Crystal	System	Method	Remark	Result
amorphous In-Ga oxide (In:Ga = 1:2)	O atom (bonded to 1 In and 2 Ga; 2.23 Å from the defect) at interstitial H (charge +1; as a hydroxyl; nearest metals Ga at 2.5 Å, In at 2.9 Å, In at 2.9 Å, Ga at 3.0 Å and Ga at 3.2 Å)	r2SCAN	not checked against measurements; a learned potential made the glass; the structure isn't a minimum in HSE06; without the cell's charged background, about 0.2 eV higher per unit of positive charge; with the core hole its sign may differ	O 1s XPS binding energy shift (initial-state approximation) referenced to the mean of all O sites in the defect-free film -0.09 eV; initial-state O 1s core-level binding energy shift relative to the same atom in the defect-free structure 0.07 eV
pristine W(110)	band of the C-H stretch of CH3 bonded to N (the higher in wavenumber of 2 such; 2 modes per cell) at the reacting site after the step SiMe3(NMe2) → SiMe3* + NMe2*, 1.1 nm² cell	PBEsol	the product may have lower forms	average bond length for the stretching mode 1.111 angstrom
amorphous gallium zinc oxide with an atomic Ga:Zn ratio of 2:1	Ga atom (bonded to 5 O at 1.82 to 2.03 Å), defect-free, quenched sample 3	LAK on r2SCAN geometries	such values missed their lab check; a learned potential made the glass	⁷¹Ga quadrupole coupling constant (C_Q) -12.5 MHz
zinc-blende BN	In interstitial, in the lowest form on its migration path	r2SCAN	not checked against measurements	minimum eigenvalue of the elastic dipole tensor P(q = +1), electron chemical potential at the VBM (positive for a defect that expands the host) 51.3 eV; middle eigenvalue of the elastic dipole tensor, charge state +1, E_F at the valence band maximum (positive for lattice expansion) 57.7 eV; largest eigenvalue of the defect force-dipole tensor at charge +1, with the Fermi level at the valence band edge (positive when the defect expands the lattice) 88.7 eV
amorphous InGaZnO4	O vacancy holding one H (charge 0; as H on metal; the missing O was bonded to 1 Ga and 3 Zn; nearest metals Zn at 1.7 Å, Zn at 1.9 Å, Ga at 2.1 Å, Zn at 2.2 Å and In at 3.4 Å)	HSE06 on r2SCAN geometries	not checked against measurements; a learned potential made the glass; it may ionize in a larger cell; this form is never the stable one in HSE06	second-moment width √M_2 of the full In, Ga and H ESR hyperfine envelope 22.5 mT; overall ESR hyperfine broadening from In, Ga and H nuclei (standard deviation σ, single dominant nucleus excluded) 8.7 mT; normalized participation ratio of the spin density (~170-atom cell) 0.058
dissociation of adsorbed CHCCH into adsorbed CHC and CH on the Ni/Si-terminated NiSi(111) surface bearing 13.0 O atoms per nm²	1.16 nm² cell	harmonic transition-state theory on rev-vdW-DF2	this method missed its lab check on clean surfaces' barriers; the surface itself rearranges; the layer rearranges into a lower form than its reference; the layer has a lower arrangement that the search missed; the barrier may be too high, as the path starts above the reactants' lowest state; counts from the reactant's rearranged layer; the top may be too high, as its layer is in a higher form than the reactant's; may include a further rebuilding of the surface	lg(k_fwd/s⁻¹) at 200 °C -11.1; lg(k_fwd/s⁻¹) at 300 °C -6.8; lg(k_fwd/s⁻¹) at 400 °C -3.8
aqueous W-O scission with HF as the etching species (WO2(OH)-OWO2OH cluster for WO3)	3 further explicit waters, etchant at 1 mol/L, a path on which the metal first binds the new group	PBE0-D3(BJ)/SMD//B3LYP-D4	this method missed its lab check; includes the metal's uptake of water; the metal may hold too few waters; forms with a further bridge, which can be much lower, were left out	ΔG of the product complex vs. separated reactants (25 °C) -13.9 kJ mol⁻¹
wet etching of the Si-B bond of SiF3-BH3⁻ by HF2⁻ (cluster model of B-doped silicon)	3 further explicit waters, etchant at 1 mol/L, associative path	ωB97M-V/C-PCM//B3LYP-D4	this method missed its lab check; continuum solvation is poor at so high a charge	ΔG(separated reactants → reactant complex) at 25 °C 40.8 kJ mol⁻¹; free energy of TS1 (Si–F formation with H transfer) relative to the isolated reactants at 25 °C 74.6 kJ mol⁻¹; relative Gibbs energy of intermediate 1 (adduct, 25 °C, separated reactants = 0) 73.0 kJ mol⁻¹; G(TS2) − G(separated reactants) for H transfer at 25 °C 117.7 kJ mol⁻¹; free energy of intermediate 2 (an adduct) with respect to the isolated reactants at 25 °C 21.6 kJ mol⁻¹; ΔG(TS3, Si–B cleavage) vs. separated reactants at 25 °C 52.5 kJ mol⁻¹